Calculated properties

formula	symmetry	functional	result
AgPd₂Al₅O₈(OH)₂	P2/m	r²SCAN	E_f -2.30 eV atom⁻¹
Ba₆Gd₂Te₃O₁₈	P3̄	r²SCAN	ρ 6.61 g/cm^3; E_compound − E_competing phases 18 meV per atom; E_coh 5.29 eV atom⁻¹